DFT results

crystal; space group; method; Miller's delta [pm/V]
MgS; R3m, no. 160; DFT (r2SCAN); 0.032